DFT results

compound & space group & system & method & remark & core-level Cd 3d binding-energy shift (relative to Cd on Zr's site at charge -2) [eV] \\
\hline
monoclinic zirconium(IV) oxide & No. 14 & Cd_Zr defect, charge 0, atom: Cd with 6 O at 2.15 to 2.43 Å, part of the defect & PBEsol ΔSCF on r²SCAN geometries & such values missed their lab check, which had only other elements & 0.59 \\